Computed values

Within SevenNet-l3i5 (machine-learned potential), the neutral v_Sb defect (next to 4 Ga) in ordered Ga0.5Al0.5Sb in P-4m2 (supercell size: 48 atoms, reference: pure elements) (remark: doubtful) is found to have a formation energy E_f of 1.90 eV.
Ga substituting for Mo in scheelite-type BaMoO4 in I41/a (12.5% Ga) was studied in r2SCAN+rVV10, where its net spin magnetization integrated over the cell equals 3 μB and its largest local spin magnetic moment μ_spin equals 0.640 μB.
Within r2SCAN+rVV10, Na2MnGeO4 in Pc is found to have a largest local spin magnetic moment μ_spin of 4.174 μB.
Within DFT (LDA), a Sc3Zr(110) slab in P4/mmm (6.8 Å thick) (remark: doubtful: it includes the strain energy of another functional's geometry) is found to have a surface energy of 1.48 J m⁻².
Within DFT-r2SCAN, a sheet of GeTe in P3m1 (2 layers) (remark: doubtful) is found to have an electron affinity (EA) of 4.00 eV. Experiment gives GeTe (R3m) an electron affinity of 4.2 eV (2e+20 carriers per cm³, from Al-Al2O3-GeTe junction, tunnelling).
The I_At defect in FrAt (francium astatide) in Pm-3m (1 of 16 replaced) was studied in DFT-PBEsol, where its substitution energy E_sub equals -0.34 eV.
Within DFT-PBEsol, a neutral Au vacancy in La3Rh7Au2 in C2/m (36-atom cell, from the pure elements) is found to have a formation energy E_f of 1.57 eV.
Within SevenNet-0+D3(BJ) (machine-learned potential), LaBiO4 in C2/c is found to have a formation energy of -2.11 eV/atom.
The Cu_V defect in A15 V3Ge in Pm-3n (1 of 24 replaced) was studied in DFT-HSE06, where its electronic DOS in a window of about ±0.4 eV centered on the Fermi energy equals 0.663 states/eV per atom.
Within N12-SX, ordered MoS1.5Se0.5 in Pmc21 is found to have a calculated lowest direct band-gap energy E_dir of 2.036 eV.
TaWN2 in Cmc21 was studied in HSE12s, where its electronic DOS in a window of about ±0.4 eV centered on the Fermi energy equals 0.352 states/eV per atom.
Within LDA+SOC, a neutral Ir vacancy (next to 10 Ir and 2 Nb) in NbIr7 in Fm-3m (32-atom cell, Nb-rich) (remark: doubtful: it includes the strain energy of another functional's geometry) is found to have a formation energy E_f of 2.38 eV.
Within DFT-PBEsol, the (010) surface of RbHS in P21/m (10.1 Å film) is found to have a calculated lowest direct band-gap energy E_dir of 2.992 eV.
The neutral v_Ga defect in CuGaCl2I2 in P1 (supercell size: 36 atoms) was studied in DFT-r2SCAN, where its mean radial shift ⟨Δr⟩ of the defect's first neighbours (negative if inward) equals 0.419 Å and its greatest distance moved by any host atom equals 1.737 Å.
Within DFT-HSE06, HfTi3Cr3N7 in I4mm (remark: not the ground state) is found to have a largest local spin magnetic moment μ_spin of 2.603 μB.
Fe4Ni in R-3m was studied in SOGGA (remark: doubtful: it includes the strain energy of another functional's geometry), where its formation energy equals 0.15 eV/atom.
an AuCuIn(100) slab in I4mm (8.5 Å thick) was studied in BLYP (remark: doubtful), where its electronic DOS in a window of about ±0.2 eV centered on the Fermi energy equals 0.396 states/eV per atom.
Within DFT-r2SCAN, the Co_Rh defect in BiRhF6 in R-3 (1 of 4 replaced) is found to have a net spin magnetization integrated over the cell of 3.999 μB and a largest local spin magnetic moment μ_spin of 3.096 μB.
Within DFT-HSE06, a BaLaAgS3(010) slab in P21/m (4.2 Å thick) is found to have an ionisation energy of 4.88 eV.
Within DFT (LDA), the neutral v_Al defect in CoAl2 in P4/mmm (supercell size: 24 atoms) is found to have an electronic DOS in a window of about ±0.4 eV centered on the Fermi energy of 0.436 states/eV per atom.
Within DFT-r2SCAN, the Br_S defect in thiospinel Lu2FeS4 (1 of 16 replaced) (remark: doubtful: the run may have ended in a false, metastable or unconverged electronic or spin state) is found to have an electronic DOS in a window of about ±0.4 eV centered on the Fermi energy of 0.264 states/eV per atom, a spin polarization near E_F of -96.40 % and a largest local spin magnetic moment μ_spin of 3.397 μB.
Within r2SCAN+D3(BJ), a sheet of Ti2VSe6 in C2/m (1 layer) is found to have a total magnetic moment per atom of 0.15 μB/atom.
The (010) surface of TiNi5 in Cmmm (15.8 Å film) was studied in MS-PBEl (remark: doubtful: it includes the strain energy of another functional's geometry), where its surface energy equals 2.29 J m⁻².
Ta2SnSe4 in Cm was studied in DFT-r2SCAN, where its lattice parameter a equals 6.978 Å, its b-axis length equals 16.00 Å and its lattice parameter c equals 3.454 Å.